Simulation summary

## Sn₂Pd₃Mg₂(112̄0) slab (R3m), 6.7 Å film
optPBE-vdW results
average DOS within approximately ±0.2 eV of the Fermi level: 0.481 states/eV per atom

## PdFe₄Hf₅ (P4/mmm)
HSE12s results
remark: doubtful
average DOS within approximately ±0.2 eV of the Fermi level: 0.211 states/eV per atom

## AlCu₂Y₃(110) slab (P4/mmm), 4.9 Å film
HSE06 results
average DOS within approximately ±0.2 eV of the Fermi level: 0.809 states/eV per atom

## ZnV₂N(101̄0) slab (P6₃/mmc), 12.4 Å film
HSE06 results
average DOS within approximately ±0.2 eV of the Fermi level: 0.375 states/eV per atom

## Pd₂Mo₃N(001) slab (P4₁32), 5.1 Å film
r²SCAN results
average DOS within approximately ±0.2 eV of the Fermi level: 0.973 states/eV per atom

## Ca2Mn2P2N (C2/m), (010) surface, 5.5 Å film
r²SCAN results
average DOS within approximately ±0.2 eV of the Fermi level: 0.382 states/eV per atom
electron spin polarization in an energy window around EF: -13.38 %
largest local magnetic moment (spin contribution): 2.664 μ_B

## Sn₆CaSr(0001) slab (R3̄m), 10.9 Å film
N12 results
average DOS within approximately ±0.2 eV of the Fermi level: 0.466 states/eV per atom

## RhPdAs, (100) film, about 8 Å thick (on the ordered crystal's own axes)
HSE06 results
average DOS within approximately ±0.2 eV of the Fermi level: 0.385 states/eV per atom

## Ag₂Te₂Se(100) slab (C2/m), 6.9 Å film
GGA-PBEsol results
average DOS within approximately ±0.2 eV of the Fermi level: 0.643 states/eV per atom

## ZrMoGe (Pnma), (010) surface, 5.3 Å film
HSE06 results
average DOS within approximately ±0.2 eV of the Fermi level: 0.674 states/eV per atom

## Bi₂NbCaO₈(010) slab (Cmmm), 3.6 Å film
GGA-PBEsol results
average DOS within approximately ±0.2 eV of the Fermi level: 0.543 states/eV per atom

## PtAu3 (P-6m2), (11-20) surface, 4.2 Å film
LDA results
remark: doubtful
average DOS within approximately ±0.2 eV of the Fermi level: 0.654 states/eV per atom

## VNi (P4/mmm), (110) surface, 10.6 Å film
GGA-PBEsol results
average DOS within approximately ±0.2 eV of the Fermi level: 1.176 states/eV per atom

## InAg₂Au(101̄0) slab (P3̄m1), 13.1 Å film
HSE06 results
remark: doubtful
average DOS within approximately ±0.2 eV of the Fermi level: 0.246 states/eV per atom

## Pt3PdNi4 (P4mm), (110) surface, 9.5 Å film
GGA-PBEsol results
average DOS within approximately ±0.2 eV of the Fermi level: 1.594 states/eV per atom
electron spin polarization in an energy window around EF: -56.41 %
largest local magnetic moment (spin contribution): 0.853 μ_B

## Al₄CoTi(010) slab (Amm2), 3.9 Å film
HSE12 results
average DOS within approximately ±0.2 eV of the Fermi level: 0.448 states/eV per atom

## NbW₂TiO₈, (010) surface slab, about 10 Å thick (on the ordered crystal's own axes)
r²SCAN results
average DOS within approximately ±0.2 eV of the Fermi level: 0.495 states/eV per atom

## In₃Mg₈(110) slab (C2/m), 8.1 Å film
mBEEF results
average DOS within approximately ±0.2 eV of the Fermi level: 0.449 states/eV per atom

## NiIr₈(110) slab (I4/mmm), 11.4 Å film
LDA (VWN) results
average DOS within approximately ±0.2 eV of the Fermi level: 1.269 states/eV per atom

## In₂Cu₃Pd₄(010) slab (C2/m), 6.0 Å film
r²SCAN results
remark: doubtful
average DOS within approximately ±0.2 eV of the Fermi level: 0.472 states/eV per atom

## WSi₂C₃ (I4̄m2)
LDA results
average DOS within approximately ±0.2 eV of the Fermi level: 0.538 states/eV per atom

## Cu3Au-type Pt₃Mg(111) slab, 11.3 Å film
HSE06 results
average DOS within approximately ±0.2 eV of the Fermi level: 0.691 states/eV per atom

## SnInZn₂Ba(100) slab (P4/nmm), 9.3 Å film
GGA-PBEsol results
remark: doubtful
average DOS within approximately ±0.2 eV of the Fermi level: 0.408 states/eV per atom

## InNb₄C₂Se(112̄0) slab (P6̄m2), 8.1 Å film
r²SCAN results
average DOS within approximately ±0.2 eV of the Fermi level: 0.488 states/eV per atom